Simulation summary

Within DFT-r2SCAN, neutral arsenic on the aluminum site (As(Al)) (next to 1 As and 3 Bi) in Al2AsBi in P3m1, no. 156 (36-atom supercell) (remark: doubtful) is found to have a cell spin magnetic moment of 0.247 Bohr magnetons and a largest local magnetic moment (spin contribution) of 0.038 Bohr magnetons.

Carbon substituting for nitrogen (C(N)) (site 4 of 4) in alpha-N4Si3 (1-in-16 replacement) was studied in rev-vdW-DF2 (remark: doubtful), where its cell spin magnetic moment equals 0.999 Bohr magnetons.

A neutral O vacancy in MnO in R-3m (28-atom cell) was studied in AM05, where its cell spin magnetic moment equals 0.000 Bohr magnetons and its largest local magnetic moment (spin contribution) equals 3.945 Bohr magnetons.

Within DFT-PBEsol, gallium substituting for tin (Ga(Sn)) in β-N4Sn3 in P63/m, no. 176 (1-in-12 replacement) (remark: doubtful) is found to have a cell spin magnetic moment of 0.099 Bohr magnetons and a largest local magnetic moment (spin contribution) of 0.014 Bohr magnetons.

A neutral missing scandium atom (v(Sc)) (site 3 of 4) in GaN3Sc2 in P3m1, no. 156 (36-atom supercell) was studied in DFT-PBE (remark: doubtful), where its cell spin magnetic moment equals 3 Bohr magnetons.

Within DFT-r2SCAN, a neutral Rb vacancy (8-fold site) in Rb3TaO8 in I-42m (24-atom cell) is found to have a cell spin magnetic moment of 0.998 Bohr magnetons and a largest local magnetic moment (spin contribution) of 0.104 Bohr magnetons.

Within PBEsol+D3(BJ), phosphorus substituting for carbon (P(C)) in wurtzite CSi (1-in-24 replacement) (remark: doubtful) is found to have a cell spin magnetic moment of 0.318 Bohr magnetons and a largest local magnetic moment (spin contribution) of 0.004 Bohr magnetons.

Within DFT-r2SCAN, N substituting for O (site 4 of 4) in BaSrTi2O6 in Amm2 (16.7% N) is found to have a cell spin magnetic moment of 1 Bohr magnetons and a largest local magnetic moment (spin contribution) of 0.634 Bohr magnetons.